CaNiAl (space group Pnma)
functional: r2SCAN
wavelength (dip in reflectance): 620 nm
reflectance (dip in reflectance): 58 %

CaMgAuIn (space group Cmc21)
functional: r2SCAN
wavelength (dip in reflectance): 620 nm
reflectance (dip in reflectance): 53 %

Ba2AgAu3As4 (space group P-4m2)
functional: r2SCAN
wavelength (dip in reflectance): 500 nm
reflectance (dip in reflectance): 36 %

MgHfRuRh (space group F$\bar{4}$3m)
functional: r2SCAN
wavelength (dip in reflectance): 500 nm
reflectance (dip in reflectance): 38 %